Simulation summary

Formula, Symmetry, Theory, Bulk elastic modulus [GPa]
Hf2Nb3CrN6, "P3m1, no. 156", MACE-MPA-0 (machine-learned potential), 282